Calculated properties

At the r²SCAN level, HfPt2Zn [Pmmn] shows a magnetization M of 0.0 Bohr magnetons per atom.
According to r²SCAN, ZrIrAl [Amm2] has a magnetization M of 0.0 Bohr magnetons per atom.
At the r²SCAN+rVV10 level, Rb5As2Br2 [C2/m] shows a magnetization M of 0.0 Bohr magnetons per atom.
At the r²SCAN+rVV10 level, rhombohedral BiFeO3 shows a magnetization M of 0.0 Bohr magnetons per atom. Experiment gives BiFeO3 (perovskite) a saturation moment per atom of 0.01 μB (in a saturating field, 5 K, weak ferromagnetism of canted antiferromagnet, epitaxial film, SQUID magnetometry).
At the r²SCAN level, Ba2B10O17 [P-1] shows a magnetization M of 0.0 Bohr magnetons per atom.
At the r²SCAN level, CaTi2O5 [Pmmn] shows a magnetization M of 0.0 Bohr magnetons per atom.
According to GGA-PBEsol, δ′-NbN [P63/mmc] has a magnetization M of 0.0 Bohr magnetons per atom.
According to r²SCAN+rVV10, Na3SnF7 [Cm] has a magnetization M of 0.0 Bohr magnetons per atom.
According to r²SCAN+rVV10, Bi2ZnO4 [C2/m] has a magnetization M of 0.0 Bohr magnetons per atom.
At the r²SCAN+rVV10 level, UH2Br2 [C2/m] shows a magnetization M of 0.4 Bohr magnetons per atom.
According to r²SCAN, TaWB [Cmcm] has a magnetization M of 0.0 Bohr magnetons per atom.
At the r²SCAN level, HoFe3Ge2 [Pnma] (remark: 4f moments left out) shows a magnetization M of 1.3 Bohr magnetons per atom.
According to r²SCAN, Ca3N2 [R-3c] has a magnetization M of 0.0 Bohr magnetons per atom.
According to r²SCAN, LaTaN3 [P2_1/c] has a magnetization M of 0.0 Bohr magnetons per atom.
At the r²SCAN+rVV10 level, MgZrO3 [R3c] shows a magnetization M of 0.0 Bohr magnetons per atom.
According to r²SCAN+rVV10, SrGa2Se4 [Cccm] has a magnetization M of 0.0 Bohr magnetons per atom.
At the HSEsol level, Y7CuIn8Te16 [Cm] shows a magnetization M of 0.0 Bohr magnetons per atom.
According to HSE, K2TeO3 [P-3] has a magnetization M of 0.0 Bohr magnetons per atom.
At the r²SCAN level, Sr12Ga14O33 [I-4] shows a magnetization M of 0.0 Bohr magnetons per atom.
According to r²SCAN, V2CP MAX phase [P63/mmc] has a magnetization M of 0.0 Bohr magnetons per atom.
At the r²SCAN+rVV10 level, Cu8Cd3ZrSn4Te8Se8 [Imm2] shows a magnetization M of 0.0 Bohr magnetons per atom.
At the r²SCAN level, K2Pd3S4 [Fddd] shows a magnetization M of 0.0 Bohr magnetons per atom.
At the HSE level, Sc3GaO6 [R-3] shows a magnetization M of 0.0 Bohr magnetons per atom.
According to r²SCAN+rVV10, Sr5Ge2N6 [C2/c] has a magnetization M of 0.0 Bohr magnetons per atom.